Calculated properties

Calculations on tetragonal AgAlGeS4 [I-4] with HSE06+BSE yield an Eb^exc of the direct-exciton ground state of 0.570 eV, an E_opt (first bright exciton) of 3.194 eV and a refractive index at 589 nm including excitonic effects of 2.527.
Calculations on rhombohedral KTaO3 (potassium tantalum oxide) [R-3] with GGA-PBEsol (remark: doubtful) yield a lowest optical phonon frequency at Γ (imaginary shown as negative) of 94.91 1/cm.
Calculations on Ge2Si [P3m1] with HSE (remark: doubtful: it includes the strain energy of another functional's geometry) yield a formation energy per atom of 0.02 eV per atom.
Calculations on monoclinic Ta2CdCl6 (tantalum cadmium chloride) [C2/m] with HSE06+D3(BJ) yield a formation energy per atom of -1.11 eV per atom.
Calculations on MgIn2Sc3Cu6 [Immm] with GGA-PBEsol yield an atomic volume of 15.7 A^3/atom.
With WC, we obtain for hexagonal Na2AgAuS2 (sodium silver gold sulfide) [P-6m2] an atomic volume of 20.5 A^3/atom.
With r²SCAN, we obtain for rhombohedral Sn3SiO8 [R-3] a length of lattice vector a of 6.885 angstrom, a lattice parameter c of 8.792 angstrom, a crystallographic density Dx of 7.069 g cm⁻³ and a ⟨dNN⟩ of 1.900 angstrom.
Calculations on orthorhombic Ta-Nb-Mo compound TaNbMo8 [Cmmm] with BEEF-vdW yield an atomic volume of 16.3 A^3/atom.
With GGA-PBEsol, we obtain for trigonal Ba2ZnH6 (barium zinc hydride) [P-3m1] (+2.4% biaxial strain in the (0001) plane, other dimensions held) (remark: without LO-TO splitting) a highest phonon wavenumber at q = 0 (without LO–TO splitting) of 1156 1/cm.
Calculations on tetragonal La2Zn2PSbO2 [P4mm] (+3% uniaxial strain along [100]) with sX-LDA yield a calculated band gap Eg of 0.39 eV.
With DFT-LDA, we obtain for tetragonal Ti2PdNiZn2In2 [P-4m2] an atomic volume of 15.0 A^3/atom.
With vdW-DF, we obtain for tetragonal Mg2SeTe [I-42d] (at 6 GPa) a calculated band gap Eg of 3.00 eV.